At the DFT (r2SCAN) level, ZrScRu₇ [Cm, No. 8] shows an E_f of -0.12 eV per atom.
At the rVV10 level, VPt2SSe5 [P3m1] (spins ferromagnetic) shows a net magnetic moment μ of 0.14 μ_B/atom.
At the PET-OMat-S (machine-learned potential) level, SrPb₂Te₃ [Immm, No. 71] shows a lowest zone-center optical phonon frequency (negative if imaginary) of 23.07 cm^-1.
At the r2SCAN+rVV10 level, CaIrPb₂ [Cmcm, No. 63] shows a near-Fermi-level density of states (DOS, window half-width ≈ 0.2 eV) of 0.472 states/eV per atom.